{"formula": "ordered PbSe0.5S0.5", "sg": "P4/mmm", "case": "Sb_Se, (001)-oriented, in-plane biaxial strain of +0.75%, 1 of 8 sites doped", "xc": "PBEsol", "calculated occupied-unoccupied gap [eV]": 0.000}
{"formula": "Mn2Co2Ni2Au2N", "sg": "Fmmm", "xc": "OFR2", "electronic DOS in a window of about ±0.4 eV centered on the Fermi energy [states/eV per atom]": 0.684, "degree of spin polarisation around EF [%]": -24.68, "max. atomic spin moment ms [Bohr magnetons]": 3.329}
{"formula": "CaGa2As2", "sg": "P6_3/mmc", "case": "Bi_As, Bi doping level: 3.57%", "xc": "r2SCAN", "lattice constant a [Å]": 3.990, "unit cell dimension c [Å]": 16.77, "average distance from the dopant site to its 3 nearest neighbors [Å]": 2.710, "volumetric strain based on volume per atom [%]": 0.949}
{"formula": "Cu5Si2S7", "sg": "C2", "case": "N_i⁰, pure-element reservoirs, 28-atom supercell", "xc": "LDA", "remark": "doubtful: it includes the strain energy of another functional's geometry", "E_f [eV]": 1.30}